[RPBE ΔSCF on r2SCAN+rVV10 geometries] Mo(110)-(2×1)-O (θ = 1/2, 3-fold hollow sites), surface Mo atom (bonded to 2 O and 10 Mo, and to Cl of the adsorbate; 1.1 Å below the adsorbate-free surface's top heavy atom) beside reacted Si(nPr)Cl3 (split into C3H7Cl2Si (on O) and Cl (on Mo)), coverage 0.89 per nm² (remark: its lab check passed, but had no case like this; other products may be lower): core-level Mo 3d5/2 binding energy (from the Fermi level, calibrated to one measured line) = 228.26 eV, core-level Mo 3d5/2 binding-energy shift (relative to the substrate's own line) = 0.36 eV